DFT results

crystal; case; functional; remark; log10 of an upper bound on the high-pressure-limit rate coefficient in cm³ molecule⁻¹ s⁻¹ at 100 °C; log10 of an upper bound on the high-pressure-limit rate coefficient in cm³ molecule⁻¹ s⁻¹ at 200 °C; log10 of an upper bound on the high-pressure-limit rate coefficient in cm³ molecule⁻¹ s⁻¹ at 300 °C; log10 of an upper bound on the high-pressure-limit rate coefficient in cm³ molecule⁻¹ s⁻¹ at 400 °C
gas-phase ligand exchange SiH3N(CH3)2 + AlI3 → SiH3I + Al(N(CH3)2)I2; -; collision-limit rate theory on CCSD(T)//ωB97X-D3(BJ); "not checked against measurements; no saddle was found, and the real rate may be far lower; the pair may be trapped as a complex"; -11.8; -11.4; -11.1; -10.9
gas-phase reaction HfCl4 + Si(NH2)(OSiH3)3 → Hf(NHSi(OSiH3)3)Cl3 + HCl; "second reactant: a molecular model of an amino group on oxide; surface modeled: silicon oxynitride"; collision-limit rate theory on PW6B95-D3(BJ)//ωB97X-D3(BJ); "not checked against measurements; no saddle was found, and the real rate may be far lower; the pair has a much lower bound form, so the molecule may stay on the site instead; the new group bends back onto the metal, which a surface may not allow; a second search found a slower path, over a saddle"; -15.2; -14.5; -14.1; -13.8